Simulation summary

compound & symmetry & system & theory & remark & result \\
\hline
ZnAlON & Pmc2_1 & - & an optimally tuned hybrid (PBE-based) & - & tuned fraction of short-range exact exchange 26.5 %; Wannier function spread (tuning orbital) 1.43 Å² \\
Mg4VO5 & I4/m & - & Boltzmann equation in r²SCAN & without scattering by spins & κL,max/κL,min (r2SCAN, 300 K) 1.05; smallest principal value of the lattice thermal conductivity tensor at room temperature calculated with the r²SCAN functional 32.92 W/(m·K); directionally averaged lattice thermal conductivity κL at room temperature from the r2SCAN phonon BTE 33.42 W/(m·K) \\
Sr2PtGa & Amm2 & spin-orbit: if heavy & Ziman's formula (on r²SCAN's electron-phonon coupling, with PBEsol's spin-orbit correction) & - & r2SCAN phonon-limited temperature coefficient of resistivity α at room temperature with any correction for spin-orbit coupling 0.344 % per K \\
Ta5Ge2As & I4/mcm & - & r²SCAN+rVV10 & - & intraband plasma frequency for a-axis polarisation 4.80 eV; intraband plasma frequency for b-axis polarisation 4.80 eV; Drude plasma frequency for E ∥ c 4.82 eV; largest plasma energy ħω_p along any direction 4.82 eV \\